DFT results

amorphous Ga-Zn oxide (Ga:Zn = 1:2), Zn atom (bonded to 4 O at 1.89 to 2.15 Å), defect-free, quenched sample 7 / r2SCAN with semicore states (remark: such values missed their lab check; a learned potential made the glass) / quadrupole coupling C_Q of ⁶⁷Zn: 28.2 MHz
amorphous In-Zn oxide (In:Zn = 1:3), Zn atom (bonded to 4 O; 3.52 Å from the defect) (the higher in coupling of 2 such) at interstitial H (charge -1; as a hydroxyl; nearest metals Zn at 2.2 Å, Zn at 2.4 Å, Zn at 2.5 Å, Zn at 2.5 Å and Zn at 2.6 Å) / r2SCAN (remark: such values missed their lab check; a learned potential made the glass; it may ionize in a larger cell; metals trap two of the electrons, and in HSE06 such forms are almost never as stable as charge +1) / quadrupole coupling C_Q of ⁶⁷Zn: 15.6 MHz / field-gradient asymmetry η: 0.41